Simulation summary

GaAs (F-43m), zinc interstitial at the Ga-core 30-degree Shockley partial, Burgers vector 1/6⟨112⟩, line along ⟨110⟩, glide plane (111), core structure: glide set, with its core atoms paired along the line, one defect per 16.0 Å of line
functional: r2SCAN
nearest-neighbor distance of Zn in bulk, q = +2: 2.51 angstrom
q_Löwdin(Zn), bulk, defect charge +2: 1.40 e